Computed values

## Sc₂YN₃ (No. 164)
PBE results
volume: 12.6 Å³/atom

## CdHgSSe (No. 160), +0.8% uniaxial strain along [0001]
PBEsol results
volume: 26.9 Å³/atom